Calculated properties

harmonic transition-state theory on rev-vdW-DF2 run on reaction Ir(EtCp)(chd)* → Ir(cyclo[C(CHCH3)CHCHCHCH])(chd)* + H* on Ir(111) precovered with 5.6 CO per nm², 1.61 nm² cell, chd: 1,3-cyclohexadiene (remark: this method missed its lab check on clean surfaces' barriers; any barrier to entering the layer is left out; may be too fast, as any rise to the separated fragments isn't counted) finished: log10 of the reactive sticking probability at 300 °C, assuming no blocking by the layer = -1.1